DFT results

[PBEsol] Cr_Al at the Σ3 (111)[11̄0] STGB in CsCl-type RhAl, 1 solute atom per 0.61 nm² (remark: not checked against measurements): segregation energy from a substitutional site in bulk RhAl (negative if bound) (most stable site) = 0.02 eV